Crystal  Symmetry  System  Functional  Remark  Result
tetragonal TaCo4Ga3  I4/mmm  (100) surface plane, 6.1 Å thick  HISS  -  electronic DOS in a window of about ±0.2 eV centered on the Fermi energy 0.183 states/eV per atom; spin polarization near E_F 25.68 %; largest atomic spin magnetic moment 1.861 μ_B
RuPdP  F-43m  -  DFT-PBEsol  -  electronic DOS in a window of about ±0.2 eV centered on the Fermi energy 0.394 states/eV per atom; average band velocity magnitude at E_F 7.148 10⁵ m/s; G_VRH 93.42 GPa; Hill-averaged Young's modulus 247.6 GPa; elastic stiffness coefficient c11 466.1 GPa; elastic stiffness coefficient c12 121.2 GPa
tetragonal Ta2Pd  P4/nmm  (100) surface plane, 8.2 Å thick  DFT-r2SCAN  -  electronic DOS in a window of about ±0.2 eV centered on the Fermi energy 0.875 states/eV per atom
monoclinic InGa4Al  C2/m  -  DFT-r2SCAN  doubtful  electronic DOS in a window of about ±0.2 eV centered on the Fermi energy 0.367 states/eV per atom
ScPt2In  -  slab model of the (110) surface, ≈7 Å thick, In → Sn substitution at the outermost In sites  DFT-PBEsol  doubtful  electronic DOS in a window of about ±0.2 eV centered on the Fermi energy 0.458 states/eV per atom
TiWNi2Si2  P21/m  (100) surface, 12.1 Å film  OFR2  -  electronic DOS in a window of about ±0.2 eV centered on the Fermi energy 0.677 states/eV per atom
CaPdIn2  -  (001) film, about 8 Å thick, with Sn for the outermost In  DFT-HSE06  -  electronic DOS in a window of about ±0.2 eV centered on the Fermi energy 0.530 states/eV per atom
tetragonal Ir3RhAl4  I4/mmm  (100) surface plane, 10.6 Å thick  DFT-r2SCAN  doubtful  electronic DOS in a window of about ±0.2 eV centered on the Fermi energy 0.297 states/eV per atom